formula, case, method, remark, result
F-terminated m-HfO₂(-111) (18.3 F nm⁻²), "Cl atom (bonded to Zr, and to Hf of the surface) of intact adsorbed ZrCl4, surface concentration Γ = 0.76 nm⁻²", PBEsol ΔSCF on r2SCAN+rVV10 geometries, "not checked against measurements; the surface is metastable, as it has a lower form; partly dissociated, with a bond stretched by over 18%", Cl 2p3/2 XPS chemical shift referenced to the Cl atom bonded to Zr in the free ZrCl₄ molecule -1.29 eV
adsorbate-free Co (0001) facet, "Cl atom (bonded to 3 Co of the surface) of the adsorbed product of the step MoO2Cl2 → MoO2Cl* + Cl*, surface concentration Γ = 1.19 nm⁻²", PBEsol ΔSCF on r2SCAN+rVV10 geometries, not checked against measurements; the product may have lower forms, "Cl 2p3/2 BE shift (after adding the work function of the surface without adsorbates, reference: Cl attached to Mo in MoO₂Cl₂ vapor) -2.77 eV"
clean m-ZrO₂(-111), "Cl atom (bonded to B, and to Zr of the surface; one of 2 alike) of intact adsorbed BCl3, surface concentration Γ = 0.75 nm⁻²", HSE06 ΔSCF on r2SCAN+rVV10 geometries, not checked against measurements, Cl 2p3/2 XPS chemical shift referenced to the Cl atom bonded to B in the free BCl₃ molecule -2.88 eV
clean α-Al₂O₃(0001) surface, "Cl atom (bonded to Al of the surface) of the adsorbed product of the step BCl3 → BCl2* + Cl*, surface concentration Γ = 0.73 nm⁻²", r2SCAN ΔSCF on r2SCAN+rVV10 geometries, not checked against measurements; the product may have lower forms, Cl 2p3/2 XPS chemical shift referenced to the Cl atom bonded to B in the free BCl₃ molecule -3.66 eV; initial-state contribution to the Cl 2p3/2 core-level shift relative to Cl bonded to B in gas-phase BCl₃ -2.72 eV; screening contribution to the Cl 2p3/2 binding energy shift with respect to Cl bound to B in gaseous BCl₃ -0.94 eV
adsorbate-free wurtzite-type ZnO(10-10), "Cl atom (bonded to 2 Zn of the surface) of reacted HCl (split into Cl (on Zn) and H (on O)), surface concentration Γ = 0.75 nm⁻²", r2SCAN ΔSCF on r2SCAN+rVV10 geometries, not checked against measurements; other products may be lower, Cl 2p3/2 XPS chemical shift referenced to the Cl atom bonded to H in the free HCl molecule -3.63 eV; initial-state contribution to the Cl 2p3/2 core-level shift relative to Cl bonded to H in gas-phase HCl -0.88 eV; screening contribution to the Cl 2p3/2 binding energy shift with respect to Cl bound to H in gaseous HCl -2.75 eV
Si(100)-(2×1) with one OH and one H coadsorbed on each dimer in a non-alternating arrangement along the row, "Cl atom (in Cl2Si; bonded to Si; one of 2 alike) of reacted SiCl2 (turned into Cl2HOSi (with OH from the slab, on Si)), surface concentration Γ = 0.85 nm⁻²", r2SCAN ΔSCF on r2SCAN+rVV10 geometries, "not checked against measurements; the surface is metastable, as it has a lower form; other products may be lower", Cl 2p3/2 XPS chemical shift referenced to the Cl atom bonded to Si in the free SiCl₂ molecule -1.97 eV; initial-state contribution to the Cl 2p3/2 core-level shift relative to Cl bonded to Si in gas-phase SiCl₂ -0.60 eV; screening contribution to the Cl 2p3/2 binding energy shift with respect to Cl bound to Si in gaseous SiCl₂ -1.37 eV
β-Si₃N₄(10-10) slab terminated by 4.5 NH₂ and 4.5 NH per square nanometer of surface, "Cl atom (bonded to Al; accepting 2 H bonds from N) of intact adsorbed AlMe2Cl, surface concentration Γ = 0.76 nm⁻²", HSE06 ΔSCF on r2SCAN+rVV10 geometries, not checked against measurements, Cl 2p3/2 chemical shift referenced to Cl bonded to Al in gas-phase DMAC (dimethylaluminum chloride) -2.18 eV
bare Al(111), "Cl atom (in Cl4Ta; bonded to Ta, and to Al of the surface; one of 2 alike) of the adsorbed product of the step TaCl5 → TaCl4* + Cl*, coverage 0.91 per nm²", PBEsol ΔSCF on r2SCAN+rVV10 geometries, not checked against measurements; the product may have lower forms, "ΔE_B(Cl 2p3/2) + Φ(adsorbate-free surface), relative to the average over 5 Cl bonded to Ta in gaseous TaCl₅ -2.71 eV"